PBE0-D3(BJ)/SMD//B3LYP-D4 run on the aqueous cleavage of the Si-O bond of SiF3-OSi(OH)F2 (a cluster model of SiO2) by OH⁻, 3 further explicit waters, etchant at 1 mol/L, an alternative to the lowest path found, associative path (remark: this method missed its lab check; rough, as a constrained structure stands in for a saddle) finished: activation free energy at 25 °C (largest rise from the reactants or any earlier minimum) = 63.3 kJ mol⁻¹
LC-ωPBE-D3(BJ)/SMD//B3LYP-D4 run on aqueous acid attack by H₃O⁺ on cluster-modeled SiBN (B(OH)₂-NHSiH₃) with hydrolytic B-N bond rupture, 3 further explicit waters, etchant at 1 mol/L, associative path (remark: this method missed its lab check) finished: activation free energy at 25 °C (largest rise from the reactants or any earlier minimum) = 55.0 kJ mol⁻¹, base-10 logarithm of the per-bond Eyring rate in s⁻¹ at 25 °C and an etchant concentration of 1 mol L⁻¹ = 3.2
DLPNO-CCSD(T)/CBS//B3LYP-D4 plus ωB97M-V/SMD solvation run on Si nitride Si-N scission by HF (Si(NHSiH₃)₂F-NHSiH₃ cluster, aqueous phase), 3 further explicit waters, etchant at 1 mol/L, associative path (remark: this method missed its lab check; ωB97M-V's Si-N barriers are far below those from measured etch rates) finished: activation free energy at 25 °C (largest rise from the reactants or any earlier minimum) = 57.2 kJ mol⁻¹, base-10 logarithm of the per-bond Eyring rate in s⁻¹ at 25 °C and an etchant concentration of 1 mol L⁻¹ = 2.8
LC-ωPBE-D3(BJ)/SMD//B3LYP-D4 run on H₃PO₄-assisted hydrolysis of the Si–O bond in the SiO₂ cluster model SiF₃-OSi(OH)₃ in aqueous solution, 3 further explicit waters, etchant at 1 mol/L, associative path (remark: this method missed its lab check) finished: activation free energy at 25 °C (largest rise from the reactants or any earlier minimum) = 40.7 kJ mol⁻¹, base-10 logarithm of the per-bond Eyring rate in s⁻¹ at 25 °C and an etchant concentration of 1 mol L⁻¹ = 5.7
ωB97M-V/C-PCM//B3LYP-D4 run on aqueous cleavage of the Si-O bond of Si(OSiH3)2(CH3)-OSiH3 (a cluster model of a low-k organosilicate) by HO2⁻ (keeping its O-O bond), 3 further explicit waters, etchant at 1 mol/L, associative path (remark: this method missed its lab check) finished: activation free energy at 25 °C (largest rise from the reactants or any earlier minimum) = 51.5 kJ mol⁻¹, base-10 logarithm of the per-bond Eyring rate in s⁻¹ at 25 °C and an etchant concentration of 1 mol L⁻¹ = 3.8
PBE0-D3(BJ)/SMD//B3LYP-D4 run on the aqueous oxidation of the Si-Si bond of Si(SiH3)2(OH)-SiH3 (a cluster model of silicon) by H2O2 with F⁻, 3 further explicit waters, etchant at 1 mol/L, its parts already together, an alternative to the lowest path found, multistep oxidation (remark: this method missed its lab check) finished: activation free energy at 25 °C (largest rise from the reactants or any earlier minimum) = 72.6 kJ mol⁻¹
ωB97M-V/SMD//B3LYP-D4 run on the aqueous cleavage of the Si-O bond of SiF3-OSi(CH3)3 (a cluster model of a silylated oxide or low-k film) by OH⁻, 3 further explicit waters, etchant at 1 mol/L, associative path (remark: this method missed its lab check) finished: activation free energy at 25 °C (largest rise from the reactants or any earlier minimum) = 74.6 kJ mol⁻¹, base-10 logarithm of the per-bond Eyring rate in s⁻¹ at 25 °C and an etchant concentration of 1 mol L⁻¹ = -0.3
LC-ωPBE-D3(BJ)/SMD//B3LYP-D4 run on wet-etch step in which aqueous F⁻ breaks the Hf-O bond of the HfO₂ cluster model Hf(OH)₃-OHf(OH)₃, no further explicit waters, etchant at 1 mol/L, a path on which the metal first binds the new group (remark: this method missed its lab check; the metal has fewer neighbors than in many solids, so may react far more easily than its film; the metal may hold too few waters; with so few waters the separated reactants lie too high, so the etchant seems too reactive; ωB97M-V's barriers on metals are below measured ones; forms with a further bridge, which can be much lower, were left out) finished: activation free energy at 25 °C (largest rise from the reactants or any earlier minimum) = 109.7 kJ mol⁻¹, base-10 logarithm of the per-bond Eyring rate in s⁻¹ at 25 °C and an etchant concentration of 1 mol L⁻¹ = -6.4
LC-ωPBE-D3(BJ)/SMD//B3LYP-D4 run on aqueous cleavage of the Si-N bond of Si(SiH3)(NH2)2-NHSiH3 (a cluster model of silicon-rich nitride) by F⁻, 3 further explicit waters, etchant at 1 mol/L, associative path (remark: this method missed its lab check; the vibrations don't confirm a saddle; ωB97M-V's Si-N barriers are far below those from measured etch rates) finished: activation free energy at 25 °C (largest rise from the reactants or any earlier minimum) = 85.4 kJ mol⁻¹, base-10 logarithm of the per-bond Eyring rate in s⁻¹ at 25 °C and an etchant concentration of 1 mol L⁻¹ = -2.2
r2SCAN-D4/SMD//B3LYP-D4 run on the aqueous cleavage of the Si-N bond of Si(NHSiH3)2(OH)-NHSiH3 (a cluster model of silicon nitride) by OH⁻, 3 further explicit waters, etchant at 1 mol/L, associative path (remark: this method missed its lab check; ωB97M-V's Si-N barriers are far below those from measured etch rates) finished: activation free energy at 25 °C (largest rise from the reactants or any earlier minimum) = 56.0 kJ mol⁻¹, base-10 logarithm of the per-bond Eyring rate in s⁻¹ at 25 °C and an etchant concentration of 1 mol L⁻¹ = 3.0
PBE0-D3(BJ)/SMD//B3LYP-D4 run on aqueous In–Sb oxidation reaction between H₂O₂ and the InCl₂(H₂O)–SbH₂ molecular cluster model of InSb, 3 further explicit waters, etchant at 1 mol/L, multistep oxidation (remark: this method missed its lab check; B3LYP-D4 and ωB97M-V disagree, so the saddle may be misplaced; the metal has fewer neighbors than in many solids, so may react far more easily than its film; the metal may hold too few waters; ωB97M-V's barriers on metals are below measured ones) finished: activation free energy at 25 °C (largest rise from the reactants or any earlier minimum) = 92.4 kJ mol⁻¹, base-10 logarithm of the per-bond Eyring rate in s⁻¹ at 25 °C and an etchant concentration of 1 mol L⁻¹ = -3.4
PBE0-D3(BJ)/SMD//B3LYP-D4 run on the aqueous cleavage of the Si-N bond of Si(NH2)3-N(SiH3)2 (a cluster model of silicon nitride) by OH⁻ with N(CH3)4⁺, 3 further explicit waters, etchant at 1 mol/L, its parts already together, associative path (remark: this method missed its lab check; ωB97M-V's Si-N barriers are far below those from measured etch rates) finished: activation free energy at 25 °C (largest rise from the reactants or any earlier minimum) = 54.8 kJ mol⁻¹, per-bond log10 TST rate (rate in s⁻¹) for 1 M preassociated etchant at T = 25 °C = 3.2